RbPaCl₆ (F-43m, no. 216); r2SCAN meta-GGA; formation energy: -2.22 eV per atom
MgAg₄ (I4/m, no. 87); r2SCAN meta-GGA; formation energy: -0.10 eV per atom
LaRh₂Si (Cmcm, no. 63); r²SCAN, from the Fermi surface; mean plasma frequency: 3.21 eV
CaMgCd4 (F-43m); DFT (PBEsol); density: 6.20 g/cm³; states at Fermi level: 0.37 per eV per atom
CaBe₂N₂ (I4/mcm, no. 140); r2SCAN meta-GGA; electronic permittivity: 4.77; lowest optical vibration: 146 cm⁻¹; highest vibration at Γ, with the longitudinal shift: 1152 cm⁻¹; polar coupling factor 1/ε∞ − 1/ε0: 0.138
cubic GeTe; r2SCAN meta-GGA; calculated Kane energy of the transition across the least direct gap: 13.01 eV
CsAg₃Te₂ (C2/m, no. 12); r²SCAN+rVV10; magnetic moment: 0.00 μB per atom
RbAuTe (Cmcm, no. 63); r²SCAN+rVV10; density: 5.82 g/cm³; energy above competing phases: 26 meV/atom; cohesive energy: 3.10 eV/atom
Li₆HfTi₂N₆ (P-3, no. 147); r2SCAN meta-GGA; formation energy: -1.26 eV per atom
Ba₃Pb₅S₈ (Pmm2, no. 25); r²SCAN+rVV10; formation energy: -1.33 eV per atom
YB₆ (Pm-3m, no. 221); r2SCAN meta-GGA; magnetic moment: 0.00 μB per atom
ThSn₄Sb₅ (R-3m, no. 166); r2SCAN meta-GGA; width of the hyperbolic range of photon energy: 0.00 eV; chroma C*: 3; lightness L*: 88; redness a*: -2; yellowness b*: -2; least plasma energy over polarisations: 2.72 eV